| Compound | Symmetry | Case | Functional | Remark | Result |
|---|---|---|---|---|---|
| α-quartz SiO2 | P3_221, trigonal | oxygen–germanium defect pair (O_{i}–Ge_{Si}), charge 0, C1 symmetry, local vibrational mode: the only one, an asymmetric O-O-Si stretch, in a phonon gap | r²SCAN | its lab check passed, but had no case like this | harmonic vibrational frequency 975 1/cm; ω_harm (¹⁶O→¹⁸O at defect O) 948 1/cm; ω_harm (¹⁶O → ¹⁸O at an O 1.48 Å from the defect O) 958 1/cm |
| Mo(C6H6)2 adsorbed on amorphous Si3N4 with 4.3 NH2 and 4.3 NH per nm² | - | undissociated, 0.86 molecules/nm² | HSE06-D3//r2SCAN+rVV10 | not checked against measurements; one small patch, and a learned potential made the glass; the surface is metastable, as it has a lower form | adsorption energy E_ads (negative = exothermic) -0.93 eV |